Mg2ZnN2 in Ibca by r²SCAN → ionisation energy of a hydrogen-like donor 17.1 meV, effective Bohr radius of a hydrogenic donor 33.8 Å, ε_static (point-charge screening) 12.5
MgZnO2 in R-3m by r²SCAN → ionisation energy of a hydrogen-like donor 21.53 meV, effective Bohr radius of a hydrogenic donor 21.2 Å, ε_static (point-charge screening) 15.7
Zr3N4 in R-3m by r²SCAN → ionisation energy of a hydrogen-like donor 3.0 meV, effective Bohr radius of a hydrogenic donor 34.2 Å, ε_static (point-charge screening) 69.2
SrMgCdP2 in P2_1/m by r²SCAN → ionisation energy of a hydrogen-like donor 45.2 meV, effective Bohr radius of a hydrogenic donor 9.8 Å, ε_static (point-charge screening) 15.1
Ga15Si2N15 in R3m by r²SCAN → ionisation energy of a hydrogen-like donor 21.3 meV, effective Bohr radius of a hydrogenic donor 30.7 Å, ε_static (point-charge screening) 11.0
TlSnSbO6 in P312 by r²SCAN → ionisation energy of a hydrogen-like donor 12.81 meV, effective Bohr radius of a hydrogenic donor 39.7 Å, ε_static (point-charge screening) 14.1
KLu2CuSe4 in Cmcm by r2SCAN+rVV10 → ionisation energy of a hydrogen-like donor 77.0 meV, effective Bohr radius of a hydrogenic donor 6.4 Å, ε_static (point-charge screening) 14.7
Ag2HgGeSe2S2 in Pc by r²SCAN → ionisation energy of a hydrogen-like donor 6.7 meV, effective Bohr radius of a hydrogenic donor 76.0 Å, ε_static (point-charge screening) 14.0